DFT results

ordered Cs<sub>2.5</sub>K<sub>0.5</sub>As [P-6m2, no. 187] by DFT (PBEsol) -> density of electronic states g(E) within roughly 0.4 eV on either side of the Fermi level 0.436 states/eV per atom
LaCo [P63/mmc] by HSE06 hybrid DFT -> density of electronic states g(E) within roughly 0.4 eV on either side of the Fermi level 0.473 states/eV per atom, spin polarization ratio near the Fermi energy 11.00 %, largest on-site spin moment 1.433 Bohr magnetons
ordered Ta<sub>1.5</sub>Nb<sub>1.5</sub>Zn [R-3, no. 148], superlattice period 2 + 2 by MS-B86bl -> density of electronic states g(E) within roughly 0.4 eV on either side of the Fermi level 1.168 states/eV per atom
Ta-W-Ti compound Ta<sub>2</sub>WTi [P4/mmm, no. 123] by r2SCAN meta-GGA -> density of electronic states g(E) within roughly 0.4 eV on either side of the Fermi level 1.268 states/eV per atom
HfZrNi<sub>2</sub>Si<sub>2</sub>Ge<sub>2</sub> [Pm, no. 6], superlattice period 2 + 2 by HSE06 hybrid DFT -> density of electronic states g(E) within roughly 0.4 eV on either side of the Fermi level 0.439 states/eV per atom
Hf-Ni-Cu-Ga compound Hf<sub>2</sub>Ni<sub>3</sub>CuGa<sub>2</sub> [P3m1, no. 156] by r2SCAN-L -> density of electronic states g(E) within roughly 0.4 eV on either side of the Fermi level 0.485 states/eV per atom
hafnium titanium telluride HfTiTe<sub>3</sub> [P2<sub>1</sub>/m, no. 11] by DFT-LDA -> density of electronic states g(E) within roughly 0.4 eV on either side of the Fermi level 0.690 states/eV per atom
Sr-Pd-Al compound SrPd<sub>2</sub>Al [Pmmn, no. 59] by r2SCAN meta-GGA -> density of electronic states g(E) within roughly 0.4 eV on either side of the Fermi level 0.349 states/eV per atom
niobium molybdenum carbide Nb<sub>2</sub>Mo<sub>2</sub>C<sub>3</sub> [R-3m, no. 166], superlattice period 2 + 2 by r2SCAN+SOC -> density of electronic states g(E) within roughly 0.4 eV on either side of the Fermi level 0.440 states/eV per atom
PbSiGe<sub>6</sub>C<sub>2</sub> [Imm2, no. 44], superlattice period 1 + 1 by rSCAN (remark: doubtful) -> density of electronic states g(E) within roughly 0.4 eV on either side of the Fermi level 0.231 states/eV per atom
Mn2NiPdAl4 [Pmmm], 1 + 1 superlattice by BEEF-vdW -> density of electronic states g(E) within roughly 0.4 eV on either side of the Fermi level 0.484 states/eV per atom, spin polarization ratio near the Fermi energy -22.96 %, largest on-site spin moment 2.368 Bohr magnetons
Sr-Ca-Pd-Al compound SrCaPd<sub>4</sub>Al<sub>2</sub> [P2<sub>1</sub>/m, no. 11], superlattice period 2 + 2 by r2SCAN meta-GGA -> density of electronic states g(E) within roughly 0.4 eV on either side of the Fermi level 0.358 states/eV per atom
Mg-Y compound Mg<sub>5</sub>Y [Cmmm, no. 65] by r2SCAN+rVV10 -> density of electronic states g(E) within roughly 0.4 eV on either side of the Fermi level 0.560 states/eV per atom
MoFePt2 [P4/mmm] by DFT-LDA -> density of electronic states g(E) within roughly 0.4 eV on either side of the Fermi level 0.775 states/eV per atom, spin polarization ratio near the Fermi energy -22.75 %, Hill-averaged shear modulus G<sub>H</sub> 146.9 GPa, aggregate Young's modulus Y (VRH) 374.9 GPa, C11 543.6 GPa, C12 97.73 GPa
Nb-Ta-Al compound NbTaAl [P6<sub>3</sub>/mmc, no. 194] by vdW-DF-cx -> density of electronic states g(E) within roughly 0.4 eV on either side of the Fermi level 0.723 states/eV per atom
hafnium indium nitride HfInN<sub>2</sub> [P4/nmm, no. 129], superlattice period 2 + 2 by HSE06 hybrid DFT -> density of electronic states g(E) within roughly 0.4 eV on either side of the Fermi level 0.134 states/eV per atom